Calculated properties

Calculations on an O atom (bonded to 1 In and 2 Ga; 2.88 Å from the defect) at an O vacancy holding one H (charge -1; as H on metal; the missing O was bonded to 2 Ga and 1 Zn; nearest metals Zn at 1.7 Å, Ga at 1.7 Å, Ga at 2.9 Å, Ga at 3.5 Å and In at 3.8 Å) in low-density a-InGaZnO4 (ρ = 4.75 g/cm³) with r²SCAN (remark: not checked against measurements; a learned potential made the glass; metals trap two of the electrons, and in HSE06 such forms are almost never as stable as charge +1; without the cell's charged background, about 0.2 eV higher per unit of positive charge; with the core hole its sign may differ) yield an O 1s BE shift (initial state only) vs. mean O BE of the defect-free film of -0.09 eV and a change in the atom's initial-state O 1s binding energy on introducing the defect of -0.04 eV.